Computed values

HSE06+D3(BJ) run on ZnCdAl2Cl8 in P1 finished: electron effective mass m* = 0.70 m_0
r2SCAN+SOC run on Ir1 Ru2 Ti3 in P4/mmm, #123 finished: formation enthalpy = -0.9 eV atom⁻¹
GGA-PBEsol run on Al1 N3 Y2 in Immm, #71, (010) plane strained biaxially by +2.4%, remaining dimensions unchanged finished: calculated minimum direct energy gap = 1.133 eV
SOGGA run on CaWO4 (calcium wolframate) in I41/a, #88, applied [001]–[110] shear of +0.75% finished: energy difference ΔE with respect to the unstrained lattice = 0.065 meV per atom, shear stress = 0.209 GPa
GGA-PBEsol run on Cu2 In1 in C2/c, #15, -1.2% equibiaxial strain in (010) finished: calculated VBM–CBM gap = 0.0 eV
vdW-DF-cx run on In3Ga2Al2As7 in I-4m2 (remark: doubtful: it includes the strain energy of another functional's geometry) finished: formation enthalpy = -0.3 eV atom⁻¹
HSE run on CoPd3 in P4/mmm, +2% biaxial strain in the (001) plane, other dimensions held finished: softest optical mode frequency at q = 0 (negative if unstable) = 88.10 1/cm
DD-RSH-CAM run on ZnO in P3m1, -1.2% biaxial strain in the (0001) plane finished: calculated minimum direct energy gap = 3.807 eV; vs observed: unstrained ZnO (wurtzite, P63mc): band gap 3.2 eV
HSE run on Ca3 Pb1 Sn2 Te6 in C2/m, #12 finished: formation enthalpy = -1.1 eV atom⁻¹
PET-OMat-S (machine-learned potential) run on L12 FePt3, -1.6% equibiaxial strain in (001) (remark: not the ground state) finished: energy difference ΔE with respect to the unstrained lattice = 6.069 meV per atom, mean in-plane normal stress in the tension-positive convention = -4.301 GPa
WC run on Cu4Hg2SiGeS8 in Pm, +1% uniaxial strain along [100] finished: calculated VBM–CBM gap = 0.5 eV
HSE run on Cu1 Ge1 In1 O6 Si1 in R3, #146 finished: formation enthalpy = -1.6 eV atom⁻¹